[DFT (PBEsol)] Fe3Co2Ni3B4 (Cm): mean separation ⟨d⟩ between cobalt and its 15 closest neighbors = 2.444 angstrom, mean separation ⟨d⟩ between iron and its 15 closest neighbors = 2.447 angstrom